Computed values

At the MGGAC level, magnesium metasilicate post-perovskite (Cmcm) shows a median optical excitation energy of 15.14 eV.

According to GGA-PBEsol, NaCuSe (Cmme) (-2% isotropic strain within the (001) plane) has a median optical excitation energy of 4.688 eV, an E(ε) − E(0) of 1.204 meV per atom and an average in-plane stress (tensile positive) of -0.382 GPa.

At the WC level, BaGe3Te4 (Pm) shows a median optical excitation energy of 2.322 eV.

According to GGA-PBEsol, Sr4Hf4O11 (Amm2) has a median optical excitation energy of 6.395 eV.

According to TASK, CrSi2 (Fddd) has a median optical excitation energy of 3.017 eV.

According to GGA-PBEsol, magnesium boronitride (P4/mmm) (+2% equibiaxial strain in (001), other strain components zero) has a median optical excitation energy of 5.882 eV, an E(ε) − E(0) of 7.350 meV per atom and an average in-plane stress (tensile positive) of 5.430 GPa.

At the r2SCAN meta-GGA level, AgBGeO4 (I-4) shows a median optical excitation energy of 10.78 eV.

According to HSE06+BSE, rubidium hexafluorotantalate(V) (R-3m) has a median optical excitation energy of 12.91 eV.

At the MVS level, MgV2O6 (C2/m) shows a median optical excitation energy of 6.325 eV.

At the GGA-PBEsol level, double perovskite tricalcium tungstate (under uniaxial strain of +2.4% in the [100] direction, other dimensions fixed) shows a median optical excitation energy of 7.427 eV, an E(ε) − E(0) of 4.356 meV per atom and a uniaxial stress σ (positive in tension) of 4.944 GPa.

According to mBJ, indium(II) sulfide (Pnnm) has a median optical excitation energy of 5.092 eV.

According to GGA-PBEsol, HfZr3O8 (P422) has a median optical excitation energy of 8.250 eV.

At the r2SCAN+rVV10 level, RhSnTe (P2_1/c) shows a median optical excitation energy of 2.274 eV.

At the r2SCAN meta-GGA level, KO2I (C2/c) shows a median optical excitation energy of 7.727 eV.

According to HSE06+BSE, SrSbAsO6 (P312) (+3% shear strain between [1-100] and [0001]) has a median optical excitation energy of 9.409 eV.

According to HLE16, carbon bisulfide (Cmce) (-1.6% isotropic strain within the (001) plane) has a median optical excitation energy of 4.300 eV.

According to r2SCAN+D3(BJ), POCl3 (Pmn21) (at 3 GPa) has a median optical excitation energy of 10.69 eV.

At the r2SCAN meta-GGA level, CuCd2GaSe4 (Pmn21) shows a median optical excitation energy of 4.874 eV.

At the GGA-PBEsol level, ordered Ga0.4Al0.6P (Cm) (under uniaxial strain of +1.5% in the [100] direction, other dimensions fixed) shows a median optical excitation energy of 4.487 eV, an E(ε) − E(0) of 2.250 meV per atom and a uniaxial stress σ (positive in tension) of 2.445 GPa.

According to GGA-PBEsol, Sc6TeO12 (R-3) (at 4 GPa) has a median optical excitation energy of 8.080 eV.

At the r2SCAN meta-GGA level, double perovskite strontium aluminum tantalate (Fm-3m) (-2% uniaxial strain parallel to [110]) shows a median optical excitation energy of 9.846 eV, an E(ε) − E(0) of 4.840 meV per atom and a uniaxial stress σ (positive in tension) of -6.382 GPa.

At the GGA-PBEsol level, ZnBi2O6 (Pnnm) (remark: doubtful: two programs disagree under PBEsol) shows a median optical excitation energy of 2.318 eV.

According to r2SCAN meta-GGA, K2NaYCl6 (R-3) (+3% isotropic strain within the (0001) plane) has a median optical excitation energy of 10.12 eV, an E(ε) − E(0) of 5.638 meV per atom and an average in-plane stress (tensile positive) of 1.129 GPa.

According to r2SCAN meta-GGA, BiSc3O6 (R-3) (lattice fixed to that of YSc3O6) has a median optical excitation energy of 7.418 eV.